DFT results

Task: estimate the transition-state theory on optB88-vdW//r2SCAN+rVV10 result for the reaction HfCl4 → HfCl3* + Cl* at a full inhibitor layer of benzotriazole (bound by benzotriazole → C6H5N3*; 1.9 per nm²) on bare Ru(0001) (1.57 nm² cell, gas at 10 Pa) (remark: not checked against measurements; the product can fall back, so it assumes a further step that takes 1 s; with estimated vibrations).
Answer: log10(r_net / s⁻¹) per site at 150 °C, competing reactions neglected -1.4, log10(r_net / s⁻¹) per site at 250 °C, competing reactions neglected -1.1 and log10(r_net / s⁻¹) per site at 350 °C, competing reactions neglected -0.8

Task: estimate the transition-state theory on r2SCAN+rVV10 result for the reaction Mo(CO)6 → Mo(CO)5* + CO* on pristine Pt(111) (1.07 nm² periodic slab, gas held at 10 Pa) (remark: this method missed its lab check on sticking probabilities; a lower, reacted state exists; its electronic state is in doubt).
Answer: log10(r_net / s⁻¹) per site at 150 °C, competing reactions neglected 4.2, log10(r_net / s⁻¹) per site at 250 °C, competing reactions neglected 4.2, log10(r_net / s⁻¹) per site at 350 °C, competing reactions neglected 4.1 and log10(r_net / s⁻¹) per site at 450 °C, competing reactions neglected 4.1